Computed values

LAK on r2SCAN geometries gives an O atom (neighbours Ga at 1.82 Å (which has 3 O), Zn at 1.86 Å (3 O), In at 2.26 Å (5 O); 2.61 Å from the defect) at an O vacancy (charge +1; the missing O was bonded to 2 Ga and 2 Zn; nearest metals Ga at 1.7 Å, Ga at 1.9 Å, Zn at 2.5 Å, Zn at 3.3 Å and Zn at 3.7 Å) in amorphous InGaZnO4 of low density (5.24 g/cm³) (remark: not checked against measurements; a learned potential made the glass; this form is never the stable one in HSE06) an isotropic ¹⁷O hyperfine coupling of -36.7 MHz, a principal ¹⁷O hyperfine value (smallest in size) of -25.4 MHz, a principal ¹⁷O hyperfine value (middle in size) of -25.7 MHz and a principal ¹⁷O hyperfine value (largest in size) of -58.9 MHz.